First-principles data

Nb2FeOsSb2 (space group P-4m2); r2SCAN; formation energy per atom -0.30 eV atom⁻¹
cubic CuBe2 (311) surface (space group Fd-3m); r2SCAN; surface formation energy 2.43 J m-2
Cu2VTe2 (space group P-3m1), (0001) surface; r2SCAN+rVV10; valence band maximum below the vacuum level 4.43 eV
tetragonal B2AsP (space group P-4m2); r2SCAN+rVV10; V/N 12.6 A^3/atom